Computed values

compound & symmetry & case & functional & remark & result & observed \\
\hline
vacancy-ordered double perovskite rubidium hexachloroplatinate(IV) & Fm-3m, #225 & - & r²SCAN & - & lattice constant a 9.988 Å; density 3.858 g/cm³; mean distance to the nearest neighbour 2.602 Å; mean distance from Rb to its 12 nearest neighbours 3.535 Å & a = 9.9 Å (K2PtCl6 type (J1_1)), density = 3.94 g/cm³ (cubic, 291 K) \\
TiMo & Cmmm & (100) surface, 7.8 Å film & PBEsol & - & surface energy 2.69 J/m² & - \\
trigonal Nb2CN & P3m1, #156 & (11-20)-oriented surface, 9.8 Å film & r²SCAN & doubtful: it includes the strain energy of another functional's geometry & surface energy 1.53 J/m² & - \\
tetragonal Al2PSb & P-4m2, #115 & Si-on-Al substitution, 1 in 16 & PBE & - & lattice constant a 4.146 Å; lattice constant c 5.828 Å; mean distance from the doped site to its 4 nearest neighbours 2.501 Å; change in volume per atom -0.370 % & - \\
rhombohedral zinc metastannate & R32, #155 & - & PBE & - & volume 11.9 Å³ per atom & - \\
rhombohedral AuInSeTe & R3m, #160 & - & PET-OMat-S (machine-learned potential) & without LO-TO splitting & highest zone-center phonon frequency 154 cm⁻¹ & - \\
wurtzite gallium(III) arsenide & - & (10-10)-oriented surface, 3.5 Å film & PBEsol & - & ionization potential 5.32 eV & GaAs (F-43m): ionisation energy = 5.5 eV (photoemission threshold) \\
Li2HOI & Pnma & (001) surface, 13.0 Å film & PBEsol & - & distance between the film's outermost nuclei 12.23 Å; shortest distance between two atoms 0.973 Å & - \\
magnesium metal & - & (10-11) surface slab, about 11 Å thick & PBE & - & density of states within about 0.2 eV of the Fermi level 0.437 states/eV per atom & - \\
rhombohedral BiInSe2Te & R3m, #160 & - & PET-OMAD-S+D3(BJ) (machine-learned potential) & - & volume 26.4 Å³ per atom & - \\
CsCl-type rubidium iodide & Pm-3m, #221 & (110)-oriented surface, 9.2 Å film & SevenNet-0+D3(BJ) (machine-learned potential) & - & surface energy 0.19 J/m² & - \\
orthorhombic GaAlN2 & Pmc2_1, #26 & (010)-oriented surface, 16.3 Å film & PBE & - & ionization potential 5.81 eV & - \\